First-principles data

Task: estimate the r2SCAN result for the (331) surface of FeNiAl2 [Fm-3m].
Answer: work function 4.48 eV

Q: What does r2SCAN+U give for FeNi12O13 [I4/m]?
A: The formation energy is -1.24 eV/atom.

Q: What does r2SCAN give for Cu2SeBr (0001) [R3m] (slab: large)?
A: The adsorption energy of H by r2SCAN is 0.29 eV, the adsorption energy of CO by r2SCAN is -0.40 eV and the adsorption energy of H less that of CO by r2SCAN is 0.70 eV.

Q: What does r2SCAN+rVV10 give for L12 Ni3Ge (211)?
A: The surface energy is 2.46 J/m2.

Task: estimate the r2SCAN+rVV10 result for Ti2HfO6 [P321].
Answer: magnetic moment 0.00 μB/atom

Q: What does r2SCAN give for Zn2Ni5SiB2 [P4/mbm]?
A: The bulk modulus is 207 GPa.

Task: estimate the r2SCAN+rVV10 result for SF8 (2-1-19) [R-3].
Answer: surface energy 0.07 J/m2

Q: What does r2SCAN+U give for Fe8SiO28P7 [P1]?
A: The volume is 11.1 Å³/atom.

Task: estimate the r2SCAN+rVV10 result for NaLiCd2Al2F12 [P312].
Answer: magnetic moment 0.00 μB/atom

Q: What does PBEsol give for Be2Rh3Er (121) [Imma]?
A: The work function is 4.39 eV.

Q: What does HSEsol give for HgCaO2 [R-3m]?
A: The formation energy is -1.82 eV/atom.

Task: estimate the r2SCAN result for the (331) surface of Pm2Ti2O7 [Fd-3m].
Answer: surface energy 1.21 J/m2

Q: What does RPBE give for Pd2Se (111) [Pnma]?
A: The adsorption energy of H by RPBE is -0.06 eV.

Q: What does HSE06 give for BaSrPt2O6 [P21/m]?
A: The calculated band gap is 3.62 eV.

Task: estimate the r2SCAN result for the (010) surface of Mg2TeO5 [Cmcm].
Answer: surface energy 0.90 J/m2

Task: estimate the r2SCAN result for Ru8CsSi6As2 [P4/mmm].
Answer: volume 15.9 Å³/atom